WC predicts that Al5As4Sb in I-4m2 (remark: doubtful: it includes the strain energy of another functional's geometry) has a heat of formation of -0.39 eV/atom.

SevenNet-l3i5 (machine-learned potential) gives SrCd2As2O8 in R-3 an arithmetic mean of the Voigt and Reuss shear moduli of 12.96 GPa, a Hill-averaged Young's modulus of 36.50 GPa, an elastic modulus C<sub>11</sub> of 124.3 GPa, an elastic modulus C<sub>12</sub> of 84.09 GPa, an elastic modulus C<sub>13</sub> of 53.17 GPa and an elastic modulus C<sub>33</sub> of 56.60 GPa.